## diamond cubic Si (Fd-3m), interstitial Ru, charge 0, spin 1, about Td symmetry, nucleus: Si with 4 Si at 2.33 to 2.39 Å and 1 Ru at 2.44 Å, 2.44 Å from the atom with the most spin, mean of 4 alike
HSE06 results
N↑ − N↓ in the atom's Voronoi cell: 0.115 electrons
s-orbital spin population in the atom's PAW sphere: 0.003 electrons
integrated p spin density inside the atomic PAW sphere: 0.050 electrons
d-orbital spin population in the atom's PAW sphere: -0.002 electrons